First-principles data

Q: What does r²SCAN give for TaRuB (P6̄2m)?
A: The volume is 12 Å³ per atom.

Task: estimate the r²SCAN0 result for Cs2KLaCl6 (R-3).
Answer: magnetic moment 0.0 μB per atom